Calculations on CaO:Zn (rock salt, 2 Zn_Ca in 16 f.u.) (one quasi-random cell, stress-free, space group Fmmm, pseudocubic axes a ≤ b ≤ c, single domain at 0 K and fixed strain) with LDA (remark: not checked against measurements; functionals disagree on whether it's polar) yield a large-signal ε_r (E ∥ c, ±1 MV/cm) of 33.5, a field-induced polarization at 1 MV/cm along the c axis of 2.87 μC cm⁻² and an ESD at 1 MV/cm along c of 1.40 J/cm³. With r²SCAN, we obtain for a vacancy of O next to interstitial H in cubic Sc2O3 in Ia-3 (charge -1) (remark: leaves out electrons in basins with no nucleus) an average partial charge from Bader analysis of 2 scandium atoms 1.8 Å away from the defect center of 1.87 e, a Bader partial charge q on one oxygen atom lying 2.5 Å from the defect center of -1.38 e, an average partial charge from Bader analysis of 2 oxygen atoms 2.7 Å away from the defect center of -1.39 e, a Bader partial charge q on one scandium atom lying 2.7 Å from the defect center of 1.87 e, a Bader partial charge q on one oxygen atom lying 2.8 Å from the defect center of -1.40 e and an average partial charge from Bader analysis of 2 oxygen atoms 2.9 Å away from the defect center of -1.35 e. Calculations on hafnium on the aluminum site adjacent to calcium on the aluminum site in corundum (aluminium oxide) (charge -2, atom: O with 2 Al at 1.82 Å, 1 Ca at 2.08 Å and 1 Hf at 2.09 Å, 2.1 Å from the defect) with PBEsol ΔSCF on r²SCAN geometries (remark: such values missed their lab check) yield an O 1s core-level shift (CLS) referenced to the ideal bulk crystal of -1.90 eV. With r²SCAN+rVV10, we obtain for the band of the skeletal bend at CH bonded to two C and Hf (mixed with the bend of CH bonded to two C and Hf; the highest in wavenumber of 3 such; 2 modes per cell) at the reacting site after the step Si-H* + Hf(MeCp)2Me(OMe) → Si-Hf(MeCp)2(OMe)* + CH4 on H-saturated Si(100)-2×1 (two H per dimer, one on each Si) (1.2 nm² cell) (remark: not checked against measurements; the product may have lower forms) an IR band intensity per simulation cell (electric field along the surface normal) of 4.2 km/mol.